First-principles data

Q: What does DFT-r2SCAN give for Cs₂NaGdHF₅ (Amm2) (remark: the magnetic order is undecided)?
A: The total magnetic moment per atom is 0.70 Bohr magnetons per atom.

Task: estimate the DFT-HSE06 result for Sb₂S₃ (R-3m).
Answer: theoretical energy gap 0.83 eV
When Sb2S3 (orthorhombic, Pnma) is measured, the band gap is 1.7 eV (300 K).

Q: What does DFT-r2SCAN give for Ti5O2 (C2/c)?
A: The theoretical energy gap is 0.00 eV.

Q: What does DFT-HSE06 give for ZnNi₄O₈ (R-3m)?
A: The average volume per atom is 10.5 Å³ per atom.

Q: What does DFT-r2SCAN give for Nb₂₀Co₃Pt₆Si (Pm)?
A: The ρ is 10.87 g/cc, the energy relative to the most stable decomposition products is 45 meV/atom, the E_coh per atom is 6.45 eV/atom and the D(E_F) is 0.73 per eV per atom.

Task: estimate the r2SCAN+rVV10 result for Ba₂CuAgAs₂ (Pmma).
Answer: average volume per atom 26.1 Å³ per atom

Task: estimate the DFT-r2SCAN result for the (101) surface of Ni2Pt9CuZn3Al (P4/mmm) (remark: on the NiPt5ZnAl side of (101), O next to Al, H to Pt).
Answer: energy barrier for H₂O dissociation from the molecularly adsorbed state (r²SCAN) 0.53 eV and transition-state energy E_TS for dissociative adsorption of H₂O (r²SCAN) -0.17 eV

Task: estimate the DFT-r2SCAN result for the (001) surface of MgZnTe2 (P-4m2).
Answer: E_surf 0.37 J/m^2